Simulation summary

At the HSE06 ΔSCF on r2SCAN+rVV10 geometries level, an F atom (in F4Mo; bonded to Mo, and to Al of the surface; F-Mo 2.24 Å, F-surface Al 1.78 Å) of reacted MoF6 (split into F4Mo (on Al and N) and 2 × F (on Al)) on clean (10-10) surface of AlN (surface coverage 1.08 nm⁻²) (remark: not checked against measurements; other products may be lower) shows a F 1s core-electron binding energy shift (ΔCEBE) relative to F bound to Mo in an isolated MoF6 molecule of -2.87 eV. At the HSE06 ΔSCF on r2SCAN+rVV10 geometries level, an F atom (bonded to Si of the surface) of reacted BF3 (split into BF2 (on N and Si) and F (on Si)) on clean β-Si3N4(0001) slab (surface coverage 0.67 nm⁻²) (remark: not checked against measurements; the surface is metastable, as it has a lower form; other products may be lower) shows a F 1s core-electron binding energy shift (ΔCEBE) relative to F bound to B in an isolated BF3 molecule of -2.98 eV. According to PBEsol ΔSCF on r2SCAN geometries, Ga on Zr's site next to interstitial F in monoclinic ZrO2 (space group P21/c) (charge -2, on the O site with 3 Zr at 2.05 to 2.16 Å, atom: F with 3 Zr at 2.17 to 2.46 Å, 7 O at 2.38 to 2.80 Å and 1 Ga at 2.69 Å, part of the defect) (remark: such values missed their lab check, which had only other elements) has a F 1s BE shift referenced to the fluorine-on-oxygen defect with charge +1 of -1.75 eV. According to PBEsol ΔSCF on r2SCAN+rVV10 geometries, an F atom (in F5W; bonded to W; accepting an H bond from O; one of 4 alike) of the adsorbed product of the step O-H* + WF6 → O-WF5* + HF on Ge(100)-(2×1), with one OH and one H on each dimer, and every OH on the same side of the row (coverage 0.78 per nm²) (remark: not checked against measurements; the product may have lower forms; less sure, as electrons probably drifted into a level that the hole pulls down) has a F 1s core-electron binding energy shift (ΔCEBE) relative to F bound to W in an isolated WF6 molecule of -3.10 eV. At the r2SCAN ΔSCF on r2SCAN+rVV10 geometries level, an F atom (in F5W; bonded to W; F-W 1.87 Å) of the adsorbed product of the step WF6 → WF5* + F* on (2×2)-O_hcp/Ru(0001) at θ_O = 0.25 (surface coverage 0.99 nm⁻²) (remark: not checked against measurements; the product may have lower forms) shows a F 1s BE shift (after adding the work function of the surface without adsorbates, reference: F attached to W in WF6 vapor) of -4.06 eV, a F 1s BE shift, initial-state part (adsorbate-free surface WF added, reference: F bonded to W in gas-phase WF6) of -1.69 eV and an electronic relaxation part of the work-function-corrected fluorine 1s XPS shift vs. F attached to W in WF6 vapour (Φ of the adsorbate-free surface added) of -2.37 eV. At the r2SCAN ΔSCF on r2SCAN+rVV10 geometries level, an F atom (bonded to Si of the surface; one of 2 alike) of reacted F2 (split into 2 × F (on Si)) on Si0.5Ge0.5(100) surface with OH bound to the Si atom and H to the Ge atom of each dimer, on alternating sides of the row (surface coverage 0.82 nm⁻²) (remark: not checked against measurements; one random arrangement of the alloy; other products may be lower) shows a F 1s binding energy shift relative to F bonded to F in gas-phase F2 of -6.09 eV, an initial-state F 1s CLS vs F bonded to F in F2(g) of -3.46 eV and a F 1s binding-energy shift due to final-state effects (relative to F bonded to F in F2 gas) of -2.63 eV. According to r2SCAN ΔSCF on r2SCAN+rVV10 geometries, an F atom (in F4W; bonded to W; one of 3 alike) of the adsorbed product of the step WF5* → WF4* + F* (earlier: WF6 dissociates at its bond to F) on bare wurtzite ZnO(10-10) (coverage 0.75 per nm²) (remark: not checked against measurements; the product may have lower forms; less sure, as electrons probably drifted into a level that the hole pulls down) has a F 1s core-electron binding energy shift (ΔCEBE) relative to F bound to W in an isolated WF6 molecule of -2.87 eV and a F 1s BE shift due to final-state effects, referenced to F bound to W in WF6 vapor of -1.46 eV. At the PBEsol ΔSCF on r2SCAN+rVV10 geometries level, an F atom (in F5Mo; bonded to Mo, and to Hf of the surface) of reacted MoF6 (split into F5Mo (on Hf and O) and F (on Hf)) on fluorine-terminated m-HfO2(001) with a bridging F density of 7.6 nm⁻² (surface coverage 0.95 nm⁻²) (remark: not checked against measurements; one of several forms of this termination; the surface is metastable, as it has a lower form; other products may be lower) shows a F 1s core-electron binding energy shift (ΔCEBE) relative to F bound to Mo in an isolated MoF6 molecule of -1.47 eV. According to PBEsol ΔSCF on r2SCAN+rVV10 geometries, an F atom (bonded to P of the surface) of reacted ClF3 (split into Cl (on In and P), 2 × F (on In) and F (on P)) on bare InP(110) (coverage 0.68 per nm²) (remark: not checked against measurements; other products may be lower) has a F 1s core-level shift vs. the mean of the 3 F atoms bonded to Cl in gas-phase ClF3 of -2.00 eV. According to HSE06 ΔSCF on r2SCAN geometries, La on Ca's site next to interstitial F in CaF2 (space group Fm-3m) (charge 0, atom: F with 1 La at 2.42 Å, 8 F at 2.46 to 2.57 Å and 5 Ca at 2.67 to 2.80 Å, part of the defect) (remark: such values missed their lab check, which had only other elements) has a ΔBE(F 1s) vs. defect-free bulk of -1.36 eV. According to r2SCAN ΔSCF on r2SCAN+rVV10 geometries, an F atom (in C5HF4O2; bonded to C; one of 4 alike) of reacted hexafluoroacetylacetone (enol) (split into C5HF4O2 (on Ti), 2 × F (on Ti) and H (on Ti)) on clean Ti(0001) (surface coverage 0.84 nm⁻²) (remark: not checked against measurements; other products may be lower) has a core-level F 1s binding-energy shift (relative to F bonded to C in gaseous Hhfac, a mean over 6 such atoms, after adding the adsorbate-free surface's work function) of -1.99 eV, an initial-state part of the F 1s shift (relative to F bonded to C in gaseous Hhfac, a mean over 6 such atoms, after adding the adsorbate-free surface's work function) of 0.43 eV and a final-state (screening) part of the F 1s shift (relative to F bonded to C in gaseous Hhfac, a mean over 6 such atoms, after adding the adsorbate-free surface's work function) of -2.42 eV. At the PBEsol ΔSCF on r2SCAN+rVV10 geometries level, an F atom (in F4S, which has no bond to the surface; bonded to S; one of 2 alike) of reacted SF6 (split into F4S (with no bond to the surface) and 2 × F (on Si)) on silicon (100) surface (2×1) whose dimers each carry one hydrogen atom and one NH2 group, with all the groups on the same side of the row (surface coverage 0.85 nm⁻²) (remark: not checked against measurements; other products may be lower; less sure, as electrons probably drifted into a level that the hole pulls down) shows a F 1s core-electron binding energy shift (ΔCEBE) relative to F bound to S in an isolated SF6 molecule of -2.57 eV. According to r2SCAN ΔSCF on r2SCAN+rVV10 geometries, an F atom (bonded to C; one of 6 alike) of intact adsorbed hexafluoroacetylacetone (enol) on bare CoSi2(111), ending in a Si-Co-Si trilayer (coverage 0.91 per nm²) (remark: not checked against measurements) has a core-level F 1s binding-energy shift (relative to F bonded to C in gaseous Hhfac, a mean over 6 such atoms, after adding the adsorbate-free surface's work function) of -2.10 eV, an initial-state part of the F 1s shift (relative to F bonded to C in gaseous Hhfac, a mean over 6 such atoms, after adding the adsorbate-free surface's work function) of -0.24 eV and a final-state (screening) part of the F 1s shift (relative to F bonded to C in gaseous Hhfac, a mean over 6 such atoms, after adding the adsorbate-free surface's work function) of -1.86 eV. At the RPBE ΔSCF on r2SCAN+rVV10 geometries level, an F atom (bonded to 3 Ta of the surface) of reacted SiF4 (split into F3Si (on Ta) and F (on Ta)) on clean Ta(110) (surface coverage 0.81 nm⁻²) (remark: not checked against measurements; other products may be lower) shows a F 1s BE shift (after adding the work function of the surface without adsorbates, reference: F attached to Si in SiF4 vapor) of -4.35 eV. At the r2SCAN ΔSCF on r2SCAN+rVV10 geometries level, an F atom (bonded to Ta; F-Ta 1.84 Å) of intact adsorbed TaF5 on clean NiSi(010) surface (indexed in Pnma with b as the shortest axis) (surface coverage 0.89 nm⁻²) (remark: not checked against measurements; the thin slab distorts; the surface is metastable, as it has a lower form; partly dissociated, with a bond stretched by over 18%; at best metastable, as a reacted form is lower) shows a ΔE_B(F 1s) + Φ(adsorbate-free surface), relative to the average over 5 F bonded to Ta in gaseous TaF5 of -2.71 eV, an initial-state part of the F 1s shift (relative to F bonded to Ta in gaseous TaF5, a mean over 5 such atoms, after adding the adsorbate-free surface's work function) of -0.04 eV and a final-state (screening) part of the F 1s shift (relative to F bonded to Ta in gaseous TaF5, a mean over 5 such atoms, after adding the adsorbate-free surface's work function) of -2.67 eV. At the HSE06 ΔSCF on r2SCAN geometries level, the F-Si pair (F_{i}–Si_{C}) in 4H-carborundum (4H polytype, charge +1, on the C site with 4 Si at 1.89 Å, atom: F with 2 Si at 1.64 to 1.67 Å, part of the defect) (remark: such values missed their lab check, which had only other elements) shows a F 1s BE shift referenced to the fluorine-on-carbon defect with charge +1 of 0.41 eV. At the r2SCAN ΔSCF on r2SCAN+rVV10 geometries level, an F atom (bonded to C; F-C 1.36 Å; one of 2 alike) of intact adsorbed hexafluorobutadiene on clean (10-10) surface of GaN (surface coverage 1.01 nm⁻²) (remark: not checked against measurements) shows a F 1s CLS relative to the F atom bonded to C in gas-phase C4F6, d(F–C) 1.35 Å of -3.08 eV, an initial-state part of the F 1s shift (relative to F bonded to C in gaseous C4F6, F-C 1.35 Å) of -1.54 eV and a final-state (screening) part of the F 1s shift (relative to F bonded to C in gaseous C4F6, F-C 1.35 Å) of -1.54 eV. According to HSE06 ΔSCF on r2SCAN+rVV10 geometries, an F atom (in F4S; bonded to S, and to La of the surface; F-S 1.58 Å, F-surface La 3.00 Å) of reacted SF6 (split into F4S (on La) and 2 × F (on La)) on clean hexagonal La2O3(0001) (surface coverage 0.83 nm⁻²) (remark: not checked against measurements; other products may be lower; a little less sure, as it converged slowly) has a F 1s core-electron binding energy shift (ΔCEBE) relative to F bound to S in an isolated SF6 molecule of -1.69 eV. According to PBEsol ΔSCF on r2SCAN+rVV10 geometries, an F atom (bonded to Si; one of 2 alike) of intact adsorbed SiF2 on bare Cu(111) (coverage 1.14 per nm²) (remark: not checked against measurements) has a F 1s BE shift (after adding the work function of the surface without adsorbates, reference: F attached to Si in SiF2 vapor) of -2.78 eV. According to r2SCAN ΔSCF on r2SCAN+rVV10 geometries, an F atom (in F4Ta; bonded to Ta; one of 2 alike) of reacted TaF5 (split into F4Ta (on Si and Ti) and F (on Ti)) on bare C54-TiSi2(001) (coverage 0.64 per nm²) (remark: not checked against measurements; the thin slab distorts; the surface is metastable, as it has a lower form; other products may be lower) has a ΔE_B(F 1s) + Φ(adsorbate-free surface), relative to the average over 5 F bonded to Ta in gaseous TaF5 of -4.77 eV, an initial-state part of the F 1s shift (relative to F bonded to Ta in gaseous TaF5, a mean over 5 such atoms, after adding the adsorbate-free surface's work function) of -2.03 eV and a final-state (screening) part of the F 1s shift (relative to F bonded to Ta in gaseous TaF5, a mean over 5 such atoms, after adding the adsorbate-free surface's work function) of -2.74 eV. According to HSE06 ΔSCF on r2SCAN geometries, the La-F pair (LaHf–FO) in ordered Hf0.5Zr0.5O2 (space group Pc) (polar orthorhombic phase, Hf and Zr in alternate (001) planes, charge 0, on the O site with 2 Hf at 2.04 to 2.13 Å and 1 Zr at 2.17 Å, atom: F with 1 Hf at 2.10 Å, 1 Zr at 2.26 Å, 1 La at 2.44 Å and 3 O at 2.57 to 2.71 Å, part of the defect) (remark: such values missed their lab check, which had only other elements) has a F 1s BE shift referenced to the fluorine-on-oxygen defect with charge +1 of -0.17 eV. According to r2SCAN ΔSCF on r2SCAN+rVV10 geometries, an F atom (in F3Si; bonded to Si, and to Ti of the surface) of reacted SiF4 (split into F3Si (on O and Ti) and F (on Ti)) on bare anatase TiO2(101) (coverage 0.86 per nm²) (remark: not checked against measurements; other products may be lower) has a F 1s core-electron binding energy shift (ΔCEBE) relative to F bound to Si in an isolated SiF4 molecule of -1.80 eV, a F 1s BE shift, initial-state part (reference: F bonded to Si in gas-phase SiF4) of 0.14 eV and a F 1s BE shift due to final-state effects, referenced to F bound to Si in SiF4 vapor of -1.94 eV. According to r2SCAN ΔSCF, F on O's site next to a vacancy of Al in rhombohedral LaAlO3 (space group R-3c) (charge -2, atom: F with 1 Al at 1.87 Å and 4 La at 2.53 to 2.78 Å, part of the defect) (remark: such values missed their lab check, which had only other elements) has a F 1s BE shift referenced to the fluorine-on-oxygen defect with charge +1 of -1.08 eV, an initial-state contribution to the F 1s core-level shift relative to substitutional F on the O site in charge state +1 of -1.11 eV and a core-hole screening contribution to the F 1s binding-energy shift with respect to substitutional F_O with charge +1 of 0.03 eV. According to PBEsol ΔSCF on r2SCAN+rVV10 geometries, an F atom (bonded to Si of the surface; one of 2 alike) of reacted ClF3 (split into ClFO (with O from the slab, with no bond to the surface) and 2 × F (on Si)) on dried amorphous SiO2 substrate with exposed, strained silicon sites and 1.4 × 10¹⁴ free OH groups per cm² (surface coverage 0.69 nm⁻²) (remark: not checked against measurements; one small patch, and a learned potential made the glass; the surface is metastable, as it has a lower form; other products may be lower) has a F 1s core-level shift vs. the mean of the 3 F atoms bonded to Cl in gas-phase ClF3 of -0.74 eV. According to r2SCAN ΔSCF on r2SCAN+rVV10 geometries, an F atom (in C4HF5, which has no bond to the surface; bonded to C; F-C 1.32 Å; one of 4 alike) of reacted hexafluorobutadiene (split into C4HF5 (with H from the slab, with no bond to the surface) and HF (with H from the slab, with no bond to the surface)) on TiN(111), with a full layer of O in the places of the next N, and H on one O in three (coverage 1.08 per nm²) (remark: not checked against measurements; an idealized termination; other products may be lower) has an E_B(F 1s) plus adsorbate-free surface work function, minus E_B of F bonded to C in gaseous C4F6 (F–C 1.31 Å) of -3.64 eV, an initial-state part of the F 1s shift (relative to F bonded to C in gaseous C4F6, F-C 1.31 Å, after adding the adsorbate-free surface's work function) of -2.26 eV and a final-state (screening) part of the F 1s shift (relative to F bonded to C in gaseous C4F6, F-C 1.31 Å, after adding the adsorbate-free surface's work function) of -1.38 eV. At the r2SCAN ΔSCF on r2SCAN+rVV10 geometries level, an F atom (bonded to As of the surface) of reacted XeF2 (split into Xe (with no bond to the surface), F (on Ga) and F (on As)) on bare In0.5Ga0.5As(110) (coverage 0.69 per nm²) (remark: not checked against measurements; the alloy is an ordered stand-in; other products may be lower) shows a F 1s core-electron binding energy shift (ΔCEBE) relative to F bound to Xe in an isolated XeF2 molecule of -2.08 eV, a F 1s BE shift, initial-state part (reference: F bonded to Xe in gas-phase XeF2) of 0.02 eV and a F 1s BE shift due to final-state effects, referenced to F bound to Xe in XeF2 vapor of -2.10 eV. According to PBEsol ΔSCF on r2SCAN+rVV10 geometries, an F atom (bonded to Ga of the surface; F-surface Ga 1.76 Å) of reacted NF3 (split into FN (on As and Ga) and 2 × F (on Ga)) on clean (110) surface of GaAs (surface coverage 0.74 nm⁻²) (remark: not checked against measurements; other products may be lower) has a F 1s core-electron binding energy shift (ΔCEBE) relative to F bound to N in an isolated NF3 molecule of -6.28 eV. At the r2SCAN ΔSCF on r2SCAN+rVV10 geometries level, an F atom (in CF; bonded to C) of reacted CF2 (split into CHFO (with OH from the slab, with no bond to the surface) and F (on Mg)) on MgO(111) after surface hydroxylation, with 13.1 OH/nm² in bridging positions (surface coverage 1.09 nm⁻²) (remark: not checked against measurements; other products may be lower; less sure, as electrons probably drifted into a level that the hole pulls down) shows a F 1s core-electron binding energy shift (ΔCEBE) relative to F bound to C in an isolated CF2 molecule of -4.51 eV and a F 1s BE shift due to final-state effects, referenced to F bound to C in CF2 vapor of -1.44 eV. At the HSE06 ΔSCF on r2SCAN+rVV10 geometries level, an F atom (in F4Mo; bonded to Mo; F-Mo 1.82 Å) of reacted MoF6 (split into F4Mo (on Ga and O) and 2 × F (on Ga)) on clean β-Ga2O3(010) slab (surface coverage 0.73 nm⁻²) (remark: not checked against measurements; the surface is metastable, as it has a lower form; other products may be lower; less sure, as electrons probably drifted into a level that the hole pulls down) shows a F 1s core-electron binding energy shift (ΔCEBE) relative to F bound to Mo in an isolated MoF6 molecule of -1.55 eV. According to HSE06 ΔSCF on r2SCAN geometries, the P-F pair (PSi–FO) in zirconium(IV) silicate (ZrSiO4) (space group I41/amd) (charge 0, atom: F with 2 Zr at 2.08 to 2.22 Å and 2 O at 2.41 to 2.47 Å, part of the defect) (remark: such values missed their lab check, which had only other elements) has a F 1s BE shift referenced to the fluorine-on-oxygen defect with charge +1 of -3.30 eV. At the PBEsol ΔSCF on r2SCAN+rVV10 geometries level, an F atom (bonded to 3 Co of the surface; one of 2 alike) of the adsorbed product of the step WF5* → WF4* + F* (earlier: WF6 dissociates at its bond to F) on clean Co(0001) (surface coverage 1.19 nm⁻²) (remark: not checked against measurements; the product may have lower forms) shows a F 1s BE shift (after adding the work function of the surface without adsorbates, reference: F attached to W in WF6 vapor) of -4.43 eV. At the r2SCAN ΔSCF level, F on O's site next to a vacancy of O in cubic Sc2O3 (space group Ia-3) (charge -3, atom: F with 4 Sc at 2.15 to 2.53 Å and 5 O at 2.69 to 2.78 Å, part of the defect) (remark: such values missed their lab check, which had only other elements) shows a F 1s BE shift referenced to the fluorine-on-oxygen defect with charge +1 of -1.50 eV, an initial-state contribution to the F 1s core-level shift relative to substitutional F on the O site in charge state +1 of -1.31 eV and a core-hole screening contribution to the F 1s binding-energy shift with respect to substitutional F_O with charge +1 of -0.19 eV.